Computed values

* amorphous SiO₂ with one OH group per six Si atoms (Si₃₆O₇₅H₆ model), reaction Si-OH + NH3 → Si-NH2 + H2O of one molecule with one Si-OH bond, at a 1.61 Å scissile bond chosen as representative, where the attacked silicon has 4 O ligands and the leaving oxygen binds 1 H and 1 Si at 119° to the bond: r2SCAN+rVV10 (remark: the glass is a bond-switching model) calculated Γ-point band gap of the cell before the molecule is introduced 6.03 eV, calculated Eg (supercell, Γ, pre-reaction complex) 5.83 eV, calculated gamma-point energy gap of the simulation cell at the TS geometry 4.42 eV, calculated band gap Eg of the simulation cell (Γ point, product) 4.97 eV
* fluorosilicate glass (SiOF) with 7% F (modelled as Si36F8O68), reaction Si-O + H2 → Si-H + H-O of one molecule with one Si-O bond, at one 1.63 Å bond picked for a low product, with the attacked Si bonded to 4 O, and the leaving O to 2 Si at an angle of 123° to the bond: r2SCAN+rVV10 (remark: not checked against measurements; the glass is a bond-switching model) initial-state energy (molecule next to the bond) referenced to the free gas and the bare glass -0.03 eV
* nonpolar o-phase (Pbcn) HfO₂ (111) film with 4 layers of metal ions and vacuum on both sides, hkl relative to a 4.9 Å × 5.7 Å × 5.2 Å cell, unpassivated: r2SCAN+rVV10 (remark: this method missed its lab check; it may have no barrier to the lower form; only metastable) interlayer relaxation between cation layers 1 and 2 relative to the bulk (numbered from the surface, averaged over both faces) -0.3 %, interlayer relaxation between cation layers 2 and 3 relative to the bulk (numbered from the surface, averaged over both faces) 0.3 %
* InGaZnO₄ (amorphous, quench rate = 3 K/ps), O atom (bonded to 1 In and 2 Ga; to 2 In and 1 Ga without the defect; 1.85 Å from the defect) at an O vacancy holding one H (charge +1; as H on metal; the missing O was bonded to 1 In and 2 Ga; nearest metals Ga at 1.5 Å, Ga at 2.0 Å, In at 2.5 Å, In at 3.2 Å and Ga at 3.6 Å): r²SCAN (remark: such values missed their lab check; a learned potential made the glass; includes a lasting rearrangement of the glass) ¹⁷O quadrupole coupling constant (C_Q) 5.80 MHz, η (EFG) 0.38
* the reaction cyclo[CH2CH2CH2CH2CH2CH]* → cyclo[CH2CH2CH2CH2CHCH]* + H* on Si-terminated TiSi(210) (axes b < c < a): optB88-vdW//rev-vdW-DF2 (remark: the same calculation in rev-vdW-DF2 missed its lab check) activation energy (Ea) relative to the adsorbed reactant state 0.82 eV
* Al3Sc (space group Pm-3m), free-standing 0.72 nm thick (110) film, 5 atomic layers, both faces Al-terminated, with 4.2 O atoms/nm² adsorbed in an ordered layer on the top face: r²SCAN relaxed interlayer spacing d_1,2 (layers numbered from the top) 1.384 Å, relaxed interlayer spacing d_2,3 (layers numbered from the top) 1.485 Å, relaxed interlayer spacing d_3,4 (layers numbered from the top) 1.540 Å
* clean (010)-oriented NiSi surface (Pnma convention, b shorter than a and c), surface Ni atom (bonded to 4 Si, and to C of the adsorbate; 0.2 Å above the adsorbate-free surface's top heavy atom) beside reacted Cr(CO)6 (split into C5CrO5 (on Ni and Si) and CO (on Ni)), adsorbate coverage of 0.89 per nm²: r2SCAN ΔSCF on r2SCAN+rVV10 geometries (remark: its lab check passed, but had no case like this; the thin slab distorts; the surface is metastable, as it has a lower form; its calibration, in a metal, may not carry over; other products may be lower) binding energy of the Ni 2p3/2 photoemission line (zero at the Fermi level, calibrated using one measured line) 853.75 eV
* hydroxylated α-cristobalite SiO₂(101) with 4.9 single silanols per nm², reaction O-MoCl4* + BEt3 → O-MoEtCl3* + BEt2Cl (ligand swap with a co-reactant; following O-H* + MoCl5 → O-MoCl4* + HCl; the grafted Mo is bonded to one O of the surface), slab model with a 1.63 nm² lateral cell: RPBE//r2SCAN+rVV10 (remark: not checked against measurements) Ea from the adsorbed state 1.28 eV, ETS relative to separated reactants 1.57 eV, reverse activation barrier measured from the adsorbed final state 0.64 eV, overall reaction barrier, maximum energy rise from any state to a subsequent state, including product desorption 1.57 eV
* atomic H on H-precovered Mo(110) (4.6 H/nm²), slab area 1.75 × 10⁻¹⁴ cm² per cell: optB88-vdW//rev-vdW-DF2 (remark: the same calculation in rev-vdW-DF2 missed its lab check on clean surfaces) reaction energy of formation from gaseous H₂ -0.70 eV
* the reaction Rh(acac)3* → Rh(CH3C(O)CHC(CH2)O)(acac)2* + H* on Rh(111) precovered with 23.5 B per nm², 1.57 nm² cell, acac: acetylacetonate: r2SCAN+rVV10//rev-vdW-DF2 (remark: the same calculation in rev-vdW-DF2 missed its lab check on clean surfaces' barriers; the layer has a lower arrangement that the search missed; the surface itself rearranges; the search may have missed a lower arrangement of the layer; the slab's lower magnetic state isn't used; the clean surface's cell may differ in width) TS energy shift, covered minus clean surface, gas-referenced 2.20 eV
* a-Al₂O₃ (7.2 OH/nm²), reaction [C5H9O2]* + MoCl5 → Cl* + [C5H9O2]MoCl4* at a full inhibitor layer of pivalic acid (bound by tBuCOOH + OH* → C5H9O2* + H2O; 3.6 per nm²), 1.11 nm² of surface per supercell: optB88-vdW//r2SCAN+rVV10 (remark: not checked against measurements; from a constrained structure, not a true saddle; one patch of a glass that a learned potential made; the slab has a lower form) ETS relative to the separated reactants 3.07 eV, activation barrier relative to the adsorbed state 3.64 eV
* NH₃ binding to [Ir(NH₃)₂(H₂O)₄]³⁺ in water (giving [Ir(NH₃)₃(H₂O)₃]³⁺ + H₂O): ωB97M-V/C-PCM//B3LYP-D4 with no outer waters (remark: the same calculation in ωB97M-V/SMD missed its lab check) decadic logarithm of the complexation constant at 25 °C 15.5
* the gas-phase reaction cyclo[C(CH2CH3)CH2CH2CH2CH2CH] → cyclo[C(CH2CH3)CHCH2CH2CHCH] + H2: RPBE//PBE0-D3(BJ) (remark: not checked against measurements) molar enthalpy of reaction at 298 K 88.6 kJ mol⁻¹
* gaseous Ti(SiH3)Cl2, name: dichloro(silyl)titanium: ωB97M-V//ωB97X-D3(BJ) (remark: not checked against measurements) adiabatic ionisation energy to the rearranged cation 7.57 eV
* Ta_5 cluster on monolayer WS₂, adsorbed without reacting with the surface: rev-vdW-DF2 (remark: the same calculation in r2SCAN+rVV10 missed its lab check; the flat form isn't level) energy of the heaped or upright form less the flat-lying form -2.04 eV
* beta-trisilicon tetranitride (space group #176), defect pair of titanium replacing silicon and the nitrogen vacancy (Ti_Si–V_N), charge 0, spin 1/2, on the N site with 3 Si at a mean 1.73 Å, about Cs symmetry, nucleus: N with 2 Si at 1.71 Å and 1 Ti at 2.00 Å, 2.0 Å from the atom with the most spin: r2SCAN on HSE06 geometries (remark: in a test radical the isotropic part was over 25% off the all-electron value) ¹⁴N Fermi contact hyperfine constant 1.97 MHz, ¹⁴N anisotropic hyperfine constant b (A∥ = a + 2b) 2.77 MHz
* gaseous InMe2(SH)⁻, doublet, anion of: dimethyl(sulfanyl)indium: ωB97X-D3(BJ) ZPE correction 2.122 eV
* gas-phase reaction e + NbCl₅(OH₂) → H₂O⁺ + NbCl₅ + 2e: r2SCAN-D4//ωB97X-D3(BJ) (remark: not checked against measurements) thermodynamic threshold energy at 0 K 12.99 eV
* HfZrO4 (space group Pc), Ga on Hf's site, net spin 1 μB at charge -2 and 0 μB at charge -3: HSE (remark: one charge is never the lowest (negative U); the same atoms are lower as another defect) (2-/3-) charge transition level above the VBM 5.18 eV, (2-/3-) charge transition level below the CBM 0.43 eV
* ZrO2 (space group P42/nmc), interstitial Si: HSE closest silicon–oxygen distance, charge state +4 1.63 Å
* cubic yttrium sesquioxide (space group #206), defect pair of fluorine replacing oxygen and interstitial hydrogen (F_O–Hᵢ), global-minimum configuration found for each charge state: r²SCAN (remark: the pair may not be bound; not checked against measurements) lowest diagonal component of the elastic dipole tensor in its principal axes, for charge state +2 and a Fermi level at the valence band edge (positive if it swells the crystal) 2.4 eV, middle principal elastic dipole moment at charge +2, Fermi level at VBM (sign convention: positive expands the crystal) 4.7 eV, P_max(q = +2, EF = E_VBM), largest eigenvalue of the elastic dipole tensor (positive = expansion) 6.3 eV
* an extra Pb atom in organosilicate glass (SiCOH) with two methyl groups to three Si, charge +1, Fermi level at mid-gap, mean over cells' lowest sites: HSE06 on r2SCAN geometries (remark: not checked against measurements; the glass is a bond-switching model) incorporation energy relative to an isolated Pb atom -0.80 eV
* amorphous InZnO_x (In/Zn = 1/2), In atom (neighbours O at 2.06, 2.09, 2.10, 2.10 and 2.32 Å; nearest metal Zn at 2.85 Å; 2.62 Å from the defect) at interstitial H (charge 0; as H on metal; nearest metals Zn at 2.2 Å, In at 2.5 Å, In at 2.6 Å, In at 2.9 Å and Zn at 3.0 Å): HSE06 on r2SCAN geometries (remark: a learned potential made the glass; the structure isn't a minimum in HSE06; this form is never the stable one in HSE06) s-projected atomic spin population (PAW sphere) -0.003 electrons, atomic p spin population (PAW sphere) -0.003 electrons, atomic d spin population ρd within the PAW radius 0.001 electrons
* hexagonal aluminium nitride (space group #186), I2 stacking fault on (0001), 2% biaxial tensile strain in the plane: r²SCAN excess volume per unit fault area, ΔV/A 0.109 Å, fault-induced potential step ΔV (electron potential energy), crossing towards the cation face -0.724 eV